Crystal & System & Theory & Remark & Result \\
\hline
(100)-oriented silicon with 13.5 × 10¹⁴ fluorine atoms/cm² added to its bare p(2×2) asymmetric-dimer surface & one impact of a neutral 5 eV F atom, along the normal, aimed 0.1 Å from the highest Si atom, closest distance of the line 1.30 Å to F 0.8 Å above the top and 1.50 Å to F 0.6 Å above the top, with the slab at 0 K, depths taken from the host's highest atom, positive beneath, negative above & r2SCAN molecular dynamics & one trajectory, not a mean & projectile depth position (t = 58.6 fs) -2.01 Å; projectile depth position (t = 84.7 fs) -1.84 Å; projectile depth position (t = 108.1 fs) -1.65 Å; projectile depth position (t = 142 fs) -1.57 Å; projectile depth position (t = 198.2 fs) -1.05 Å; projectile depth position (t = 223.9 fs) -0.55 Å \\
AlN(0001) with a 3:4 ratio of adsorbed F to top-layer Al & Cl atom (bonded to B, and to Al of the surface; one of 2 alike) of intact adsorbed BCl3, adsorbed at a surface density of 1.00 × 10¹⁴ per cm² & r2SCAN ΔSCF on r2SCAN+rVV10 geometries & not checked against measurements; the slab has an unscreened polarization field; a bond of the surface opens & Cl 2p3/2 binding energy shift relative to Cl bonded to B in gas-phase BCl$_{3}$ -0.29 eV; Cl 2p3/2 CLS in the initial-state approximation, relative to Cl bonded to B in isolated BCl$_{3}$ molecules 1.23 eV; final-state contribution to the Cl 2p3/2 core-level shift relative to Cl bonded to B in gas-phase BCl$_{3}$ -1.52 eV \\
amorphous In-Ga oxide (In:Ga = 1:1) & O atom (bonded to 1 In and 2 Ga; 2.60 Å from the defect) at an O vacancy (charge +2; the missing O was bonded to 1 In and 2 Ga; nearest metals Ga at 1.8 Å, Ga at 2.3 Å, In at 2.5 Å, In at 3.1 Å and In at 3.4 Å) & HSE06 on r2SCAN geometries & such values missed their lab check; a learned potential made the glass & ¹⁷O quadrupolar coupling constant C_Q 5.59 MHz \\
In-Ga-O in the amorphous phase (In:Ga at. ratio 2:1) & O atom (bonded to 2 In and 2 Ga; 3.46 Å from the defect) at an O vacancy (charge +2; the missing O was bonded to 4 In; nearest metals In at 2.3 Å, In at 2.3 Å, In at 2.5 Å, In at 2.7 Å and Ga at 3.8 Å) & r²SCAN & such values missed their lab check; a learned potential made the glass & ¹⁷O quadrupolar coupling constant C_Q 3.51 MHz; EFG asymmetry parameter η 0.63 \\